DFT results

- tetragonal MoV2(110) surface (I4/mmm), 6.4 Å thick layer: SevenNet-0 (machine-learned potential) surface energy 3.10 J/m2
- tetragonal FeHf4Si(101) surface (P4/mcc), 8.2 Å thick layer: GGA-PBEsol surface energy 2.16 J/m2
- L12 TiAl3 (Pm-3m), (111) surface, 4.6 Å film: rev-vdW-DF2 (remark: doubtful: it includes the strain energy of another functional's geometry) surface energy 1.42 J/m2
- MgNb2Rh3 (P4/mmm), (101) surface, 11.2 Å film: r2SCAN meta-GGA surface energy 2.14 J/m2